DFT results

[HSE06-D3(BJ)//r²SCAN+rVV10] α-cristobalite SiO2(101) with 4.9 single silanols per nm², reaction O-MoCl4* + NH3 → O-MoCl3(NH2)* + HCl (co-reactant's ligand exchange; following O-H* + MoCl5 → O-MoCl4* + HCl; the grafted Mo is bonded to one O of the surface), 1.63 nm² cell (remark: r2SCAN+rVV10 missed its lab check on barriers): activation energy from the adsorbed state = 1.38 eV, transition-state energy relative to the separated reactants = -0.03 eV, reverse barrier from the adsorbed products = 0.18 eV, ΔE‡_overall, largest rise from any state to a subsequent one, desorption step included = 1.74 eV
[rev-vdW-DF2//r²SCAN+rVV10] (2×1)-reconstructed Si(100) carrying one H on every dimer atom, etch step (*Si)2(*SiH)SiF + HF(g) + H2O(g) → (*Si)2SiF2 + *SiH2 + H2O(g) (HF breaking the Si-Si dimer bond, with H2O as the proton's relay), 1.18 nm² cell (remark: r2SCAN+rVV10 missed its lab check on barriers): activation energy from the adsorbed state = 1.04 eV, transition-state energy relative to the separated reactants = 0.29 eV, reverse barrier from the adsorbed products = 1.92 eV